Calculated properties

According to HSE06 (relaxed in HSE06), H_i in a-In-Si-O (In:Si = 5:1) (sample #4 (155 atoms), Fermi level at the CBM, relative to ½H2) (remark: a learned potential made the glass; the activation energy is too high, to judge by measurements on In-Ga-Zn oxides) has a formation energy of the most stable site plus percolation barrier for migration, charge +1 of 0.10 eV. At the RPBE at r²SCAN's lattice level, N on P's site next to a vacancy of P in zinc-blende GaP (F-43m) (charge +1, C1 symmetry, local vibrational mode: the 2nd highest of 3) shows a vibrational wavenumber in the harmonic approximation using a cell with 64 sites and a single k point of 457 cm⁻¹.